Simulation summary

With G₀W₀@r2SCAN, before the exciton, we obtain for tetragonal Ga2SiSe (I-42d) a calculated band gap by G0W0, before the exciton of 1.88 eV.
Calculations on rhombohedral La3TbO6 (R-3) with G₀W₀@r2SCAN, before the exciton (remark: 4f levels left out) yield a calculated band gap by G0W0, before the exciton of 6.05 eV.
Calculations on hexagonal ScGaO3 (P6_3cm) with G₀W₀@r2SCAN, before the exciton yield a calculated band gap by G0W0, before the exciton of 5.52 eV.
With G₀W₀@r2SCAN, before the exciton, we obtain for Ba3SiO5 (I4/mcm) a calculated band gap by G0W0, before the exciton of 5.76 eV.